[r2SCAN+rVV10] ML PtTe₂ supported on Td-WTe₂: unrelaxed work of separation = 0.251 J/m², spacing = 3.58 Å, work function of the contact = 4.73 eV, change of vacuum level on adding the sheet = 0.0548 eV
[r2SCAN+rVV10] ML MoTe₂ supported on Sc(0001): unrelaxed work of separation = 1.55 J/m², spacing = 2.57 Å, work function of the contact = 3.48 eV, change of vacuum level on adding the sheet = 0.744 eV